Simulation summary

compound, space group, system, theory, result
VCr3 (001), "Cmcm, orthorhombic", film 4.0 angstroms in thickness, r²SCAN, mean distance to the closest neighbouring atom 2.275 angstrom; slab thickness between the outermost nuclei 2.014 angstrom; min. internuclear distance 2.237 angstrom
MgZn2Al2 (100), "I4/mmm, tetragonal", film 9.7 angstroms in thickness, r²SCAN, mean distance to the closest neighbouring atom 2.563 angstrom; slab thickness between the outermost nuclei 7.731 angstrom; min. internuclear distance 2.372 angstrom
Sc4RhInGa2 (11-20), "R-3m, rhombohedral", film 11.8 angstroms in thickness, r²SCAN, mean distance to the closest neighbouring atom 2.765 angstrom; slab thickness between the outermost nuclei 10.52 angstrom; min. internuclear distance 2.578 angstrom
Ni3GeSi, -, "thin (11-20)-oriented layer, approximately 8 Å thick, indexed in the ordered unit cell, with Pd on the outermost Ge sites", GGA-PBEsol, mean distance to the closest neighbouring atom 2.322 angstrom; vertical height h between the lowest and highest atoms 6.143 angstrom; distance from a substituted site to the nearest host atom in the film 2.454 angstrom
Mn3B4, Immm, "(100) surface, 5.8 Å film", GGA-PBEsol, mean distance to the closest neighbouring atom 1.883 angstrom; slab thickness between the outermost nuclei 4.553 angstrom; min. internuclear distance 1.696 angstrom
CaMg2Zn9 (100), "C2/m, monoclinic", film 12.7 angstroms in thickness, r²SCAN, mean distance to the closest neighbouring atom 2.651 angstrom; slab thickness between the outermost nuclei 11.52 angstrom; min. internuclear distance 2.463 angstrom
NbMo3 (110), "Fm-3m, cubic", film 11.2 angstroms in thickness, r²SCAN, mean distance to the closest neighbouring atom 2.687 angstrom; slab thickness between the outermost nuclei 8.990 angstrom; min. internuclear distance 2.638 angstrom
In2Ga2AlSb5 (100), "I-4m2, tetragonal", film 6.7 angstroms in thickness, HSE, mean distance to the closest neighbouring atom 2.706 angstrom; slab thickness between the outermost nuclei 5.105 angstrom; min. internuclear distance 2.656 angstrom